{"compound": "As5Cs3O9", "space_group": "P31m, #157", "system": "(11-20) face, As-terminated, with O beneath, from the bulk band edges", "method": "r²SCAN", "ionisation energy [eV]": 5.93}
{"compound": "Br3CsEu", "space_group": "Pnma, #62", "system": "(010) face, terminated by half a plane of CsBr, with Br beneath, from the bulk band edges", "method": "HSE", "ionisation energy [eV]": 4.54}
{"compound": "monoclinic La2O5Si", "system": "(10-2) face, O-terminated, with O and O beneath, from the bulk band edges", "method": "HSE", "ionisation energy [eV]": 7.39}
{"compound": "δ1-LiO4PZn", "system": "(010) face, O-terminated, with LiZnPO2 beneath, from the bulk band edges", "method": "r²SCAN", "ionisation energy [eV]": 7.81}